DFT results

## Y2Ni2Ga (Immm)
linear response in r²SCAN results
electron-phonon coupling λ: 0.39

## YZnPO (P4/nmm)
DFT-HSE06 results
volume: 16.4 Å³/atom

## ordered CuBTe1.5Se0.5 (C2)
TASK results
calculated excess of the least direct gap over the band gap in TASK: 0.06 eV

## Sc12Ni6Si (Im-3)
DFT-r2SCAN results
largest atomic moment: 0.02 μB
magnetisation: 0.02 T
size of the spin polarisation at Fermi level: 21 %